Simulation summary

PET-OMat-S (machine-learned potential) predicts that Ag3Ni3Sn2 (P4mm, tetragonal) (under biaxial strain of -2.4% in the (001) plane) (remark: doubtful: it relaxed to a cell whose proportions differ from the given one's by over 8%) has a strain energy of 4.219 meV atom⁻¹ and an average in-plane stress (tensile positive) of -2.044 GPa.
PET-MAD-S 1.6 (machine-learned potential) gives KNi2P2Sb2 (Immm, orthorhombic) (under +4.5% shear between [010] and [001]) a strain energy of 2.237 meV atom⁻¹ and a shearing stress (τ) of 0.718 GPa.
SevenNet-0 (machine-learned potential) gives ordered Ru3Al2Si0.5Ge0.5 (C2/m, monoclinic) (-0.5% uniaxial strain parallel to [100]) a strain energy of 0.160 meV atom⁻¹ and a uniaxial tensile stress (negative in compression) of -0.736 GPa.
PET-OMAD-S (machine-learned potential) gives GaAl5As6 (Pmm2) (+1.2% biaxial strain in the (001) plane) a strain energy of 1.976 meV atom⁻¹ and an average in-plane stress (tensile positive) of 1.142 GPa.
GGA-PBEsol gives ordered Ge1.5Si1.5N4 (R3, rhombohedral) (under biaxial strain of +0.75% in the (0001) plane) a strain energy of 1.816 meV atom⁻¹ and an average in-plane stress (tensile positive) of 3.769 GPa.
EAM (force field) gives Mo7Ti (Cmmm, orthorhombic) (under biaxial strain of -1% in the (100) plane) a strain energy of 4.216 meV atom⁻¹ and an average in-plane stress (tensile positive) of -4.294 GPa.
r2SCAN meta-GGA predicts that Na2O6SeZr (R-3, rhombohedral) (under biaxial strain of +1% in the (0001) plane) has a strain energy of 2.054 meV atom⁻¹ and an average in-plane stress (tensile positive) of 3.168 GPa.
PET-OMat-S (machine-learned potential) predicts that CrIr3 (Pm-3m, cubic) (under +0.75% shear between [110] and [001]) has a strain energy of 0.636 meV atom⁻¹ and a shearing stress (τ) of 1.935 GPa.